{"formula": "Mg5NbRh6(10-10) slab", "sg": "P-3m1, trigonal", "xc": "DFT (r2SCAN)", "surface energy σ [J m⁻²]": 2.0}
{"formula": "HfTa3Ga2", "sg": "Fmm2", "case": "(021) surface", "xc": "DFT (r2SCAN)", "surface energy σ [J m⁻²]": 2.7}
{"formula": "DyAgTe2(102) slab", "sg": "P-42_1m, tetragonal", "xc": "r²SCAN+rVV10", "surface energy σ [J m⁻²]": 0.6}
{"formula": "ZrSnS3", "sg": "Pnma", "case": "(001) surface", "xc": "r²SCAN+rVV10", "surface energy σ [J m⁻²]": 0.2}
{"formula": "LaZnPb(10-12) slab", "sg": "P6_3/mmc, hexagonal", "xc": "DFT (r2SCAN)", "surface energy σ [J m⁻²]": 1.0}
{"formula": "ScRh16Pt7(201) slab", "sg": "Cm, monoclinic", "xc": "DFT (r2SCAN)", "surface energy σ [J m⁻²]": 2.4}
{"formula": "ThTcGe2", "sg": "Pnma", "case": "(010) surface", "xc": "r²SCAN+rVV10", "surface energy σ [J m⁻²]": 1.6}
{"formula": "Ba4OF6(201) slab", "sg": "P4_2/nmc, tetragonal", "xc": "DFT (r2SCAN)", "surface energy σ [J m⁻²]": 0.4}
{"formula": "AgSbS", "sg": "Pnma", "case": "(201) surface", "xc": "DFT (r2SCAN)", "surface energy σ [J m⁻²]": 0.3}
{"formula": "Pd5S8(210) slab", "sg": "F-43m, cubic", "xc": "DFT (r2SCAN)", "surface energy σ [J m⁻²]": 0.6}
{"formula": "Y2MgGe2", "sg": "Cmmm", "case": "(101) surface", "xc": "DFT (r2SCAN)", "surface energy σ [J m⁻²]": 1.0}
{"formula": "Ag2SnTe3(11-2) slab", "sg": "Cc, monoclinic", "xc": "r²SCAN+rVV10", "surface energy σ [J m⁻²]": 0.4}
{"formula": "Y2Hf2N3(201) slab", "sg": "C2/m, monoclinic", "xc": "DFT (r2SCAN)", "surface energy σ [J m⁻²]": 1.7}
{"formula": "ZnMnSi2O6(100) slab", "sg": "C2/c, monoclinic", "xc": "r²SCAN+U", "surface energy σ [J m⁻²]": 1.0}
{"formula": "DyCo2Ge2(103) slab", "sg": "I4/mmm, tetragonal", "xc": "DFT (r2SCAN)", "surface energy σ [J m⁻²]": 1.3}
{"formula": "Sc3CO2(103) slab", "sg": "Immm, orthorhombic", "xc": "DFT (r2SCAN)", "surface energy σ [J m⁻²]": 1.3}
{"formula": "BaNiAl4(110) slab", "sg": "Cmcm, orthorhombic", "case": "NM calculation", "xc": "DFT (r2SCAN)", "remark": "perhaps lowered by a distortion", "surface energy σ [J m⁻²]": 0.7}
{"formula": "W2B3(013) slab", "sg": "Imm2, orthorhombic", "xc": "DFT (r2SCAN)", "surface energy σ [J m⁻²]": 2.4}
{"formula": "BeGeSb2", "sg": "I-42d", "case": "(116) surface", "xc": "DFT (r2SCAN)", "surface energy σ [J m⁻²]": 0.7}
{"formula": "Sc3Ni2", "sg": "R-3", "case": "(21-31) surface, no spin", "xc": "DFT (r2SCAN)", "surface energy σ [J m⁻²]": 1.4}
{"formula": "SrAlSiH(0001) slab", "sg": "P3m1, trigonal", "xc": "r²SCAN+rVV10", "remark": "may be polar", "surface energy σ [J m⁻²]": 0.9}
{"formula": "Au2Sb3(0001) slab", "sg": "P6_3/mmc, hexagonal", "xc": "r²SCAN+D4", "surface energy σ [J m⁻²]": 0.3}
{"formula": "ScTi4N5(001) slab", "sg": "I4/m, tetragonal", "xc": "DFT (r2SCAN)", "surface energy σ [J m⁻²]": 1.4}
{"formula": "Cu2GeTe2Se(010) slab", "sg": "Imm2, orthorhombic", "xc": "DFT (r2SCAN)", "surface energy σ [J m⁻²]": 0.3}
{"formula": "Ca2Rh3Sn5", "sg": "Cmc21", "case": "(021) surface", "xc": "DFT (r2SCAN)", "surface energy σ [J m⁻²]": 0.9}
{"formula": "Hf2Zr2N3(31-1) slab", "sg": "C2/m, monoclinic", "xc": "DFT (r2SCAN)", "surface energy σ [J m⁻²]": 1.6}
{"formula": "HfCrSi(112) slab", "sg": "Pnma, orthorhombic", "xc": "DFT (r2SCAN)", "surface energy σ [J m⁻²]": 2.1}
{"formula": "HgBeSe2(100) slab", "sg": "I-42d, tetragonal", "xc": "DFT (r2SCAN)", "surface energy σ [J m⁻²]": 0.5}
{"formula": "La6Ir2Pt(2-1-12) slab", "sg": "P-31m, trigonal", "xc": "DFT (PBEsol)", "surface energy σ [J m⁻²]": 0.8}
{"formula": "AgPN2", "sg": "I-42d", "case": "(301) surface", "xc": "r²SCAN+rVV10", "remark": "may be polar", "surface energy σ [J m⁻²]": 2.0}
{"formula": "Zr3Te2(001) slab", "sg": "I4/mmm, tetragonal", "xc": "r²SCAN+rVV10", "surface energy σ [J m⁻²]": 0.2}
{"formula": "Sr3Zn4Ge4(017) slab", "sg": "Immm, orthorhombic", "xc": "DFT (r2SCAN)", "surface energy σ [J m⁻²]": 0.8}